Computed values

Calculations on cyclo-C(CH$_{2}$)CHCHCHCH adsorbed on Ir(100) with rev-vdW-DF2 yield a change in zero-point vibrational energy (ZPVE) upon adsorption of 0.03 eV, a net charge of the adsorbed species by Bader analysis of -0.12 e, an adsorption-induced work function change at a coverage of one adsorbate per 1.19 nm² of -1.03 eV and a top harmonic vibrational frequency of the adsorbed species of 3110 cm^-1.